Calculated properties

When the reaction Ru(CH2CHCH2)2(cod)* → Ru(CH2CHCH2)(CH2CHCH)(cod)* + H* on Ru(0001) precovered with 7.5 CO per nm² (1.59 nm² cell, cod: 1,5-cyclooctadiene) is calculated with RPBE//rev-vdW-DF2 (remark: any barrier to entering the layer is left out), the transition-state energy referenced to the vapour-phase reactant is 2.44 eV.
When CH$_3$CH(CH$_3$)OH* → CH$_3$CH(CH$_3$)O* + H* on Mo(110) already carrying 2.7 × 10¹⁴ CH$_2$CHCH$_2$/cm² (1.12 nm² surface supercell) is calculated with rev-vdW-DF2 (remark: this method missed its lab check on clean surfaces' barriers; the barrier may be too high, as the path starts above the reactants' lowest state; any barrier to entering the layer is left out), the transition-state energy referenced to the vapour-phase reactant is -0.22 eV.
When the elementary step SiH$_3$CH$_3$* → SiH$_2$CH$_3$* + H* on the Si termination of tetragonal MoSi$_2$(112) at 5.6 nm⁻² I precoverage (1.24 nm² surface supercell) is calculated with RPBE//rev-vdW-DF2 (remark: the barrier may be far too high, as the path may not begin at the reactant's lowest pose; the surface itself rearranges; the layer rearranges into a higher form than its reference, and a lower one may exist; the search may have missed a lower arrangement of the layer), the transition-state energy referenced to the vapour-phase reactant is 2.10 eV.
We ran r²SCAN+rVV10//rev-vdW-DF2 on Si$_3$H$_8$* → SiH$_3$SiHSiH$_3$* + H* on tetragonal WSi$_2$(112), Si-terminated, 9.6 CO nm⁻² precoverage (1.24 nm² surface supercell) (remark: the same calculation in rev-vdW-DF2 missed its lab check on clean surfaces' barriers; the layer has a lower arrangement that the search missed; the surface itself rearranges; counts from the reactant's rearranged layer; the top may be too high, as its layer is in a higher form than the reactant's; the search may have missed a lower arrangement of the layer; may include a further rebuilding of the surface; the layer is metastable; the top lies below the separated reactants or products) and found that its transition-state energy referenced to the vapour-phase reactant is 1.07 eV and its coverage-induced shift of the transition-state energy from its clean-surface value, both relative to the gas phase is 1.28 eV.
When AlH(CH$_3$)$_2$* decomposition to Al(CH$_3$)$_2$* + H* over Al/Sc-terminated Al$_3$Sc(111) with 10.3 atoms/nm² of predeposited scandium (1.16 nm² surface supercell) is calculated with RPBE//rev-vdW-DF2, the transition-state energy referenced to the vapour-phase reactant is -1.63 eV.
When the reaction Ir(MeCp)(cod)* → Ir(cod)* + (MeCp)* on Ir(211) precovered with 7.7 O per nm² (1.82 nm² cell, cod: 1,5-cyclooctadiene) is calculated with RPBE//rev-vdW-DF2, the transition-state energy referenced to the vapour-phase reactant is 1.79 eV.
When the reaction Rh(EtCp)(chd)* → Rh(EtCp)* + chd* on Rh(111) precovered with 7.6 O per nm² (1.57 nm² cell, chd: 1,3-cyclohexadiene) is calculated with rev-vdW-DF2 (remark: this method missed its lab check on clean surfaces' barriers; the layer has a lower arrangement that the search missed; counts from the reactant's rearranged layer; the top may be too high, as its layer is in a higher form than the reactant's; the search may have missed a lower arrangement of the layer; any barrier to entering the layer is left out; DFT didn't follow the whole path), the transition-state energy referenced to the vapour-phase reactant is -0.35 eV.
We ran RPBE//rev-vdW-DF2 on the reaction SiH3N(CH3)2* → SiH2N(CH3)2* + H* on Co/Si-terminated CoSi(100) precovered with 2.6 acac per nm² (1.56 nm² cell, acac: acetylacetonate) (remark: any barrier to entering the layer is left out) and found that its transition-state energy referenced to the vapour-phase reactant is 1.10 eV.
We ran optB88-vdW//rev-vdW-DF2 on the reaction Si2Cl6* → 2 SiCl3* on Si-terminated C54-TiSi2(111) precovered with 3.7 CH3CH(CH3)O per nm² (1.36 nm² cell) (remark: the same calculation in rev-vdW-DF2 missed its lab check on clean surfaces' barriers; the barrier may be too high, as the path starts above the reactants' lowest state; the surface itself rearranges; the layer rearranges into a higher form than its reference, and a lower one may exist; only an estimate, as no saddle converged) and found that its transition-state energy referenced to the vapour-phase reactant is 1.00 eV.
When Ti(CH$_3$)Cl$_3$* → Ti(CH$_3$)Cl$_2$* + Cl* over Al-terminated Al$_3$Ti(110) in the presence of 3.6 CH$_3$CH(CH$_2$)CH$_3$ per nm² (1.4 nm² surface supercell) is calculated with RPBE//rev-vdW-DF2 (remark: the barrier may be too high, as the path starts above the reactants' lowest state; DFT didn't follow the whole path), the transition-state energy referenced to the vapour-phase reactant is 2.52 eV.
We ran optB88-vdW//rev-vdW-DF2 on the elementary step Al(C$_2$H$_5$)$_3$* → Al(C$_2$H$_5$)$_2$* + C$_2$H$_5$* over the Al termination of RuAl(100) in the presence of preadsorbed chlorine (5.6 atoms/nm²) (1.07 nm² surface supercell) (remark: the same calculation in rev-vdW-DF2 missed its lab check on clean surfaces' barriers; the search may have missed a lower arrangement of the layer; any barrier to entering the layer is left out) and found that its transition-state energy referenced to the vapour-phase reactant is -1.67 eV.
When the reaction Rh(CH2CHCH2)(CO)2* → Rh(CO)2* + CH2CHCH2* on Si-terminated MnP-type RhSi(011) (axes b < a < c) precovered with 3.8 N(CH3)2 per nm² (1.58 nm² surface supercell) is calculated with RPBE//rev-vdW-DF2 (remark: the saddle is mainly another motion than the bond's breaking), the transition-state energy referenced to the vapour-phase reactant is 1.30 eV and the coverage-induced shift of the transition-state energy from its clean-surface value, both relative to the gas phase is 2.49 eV.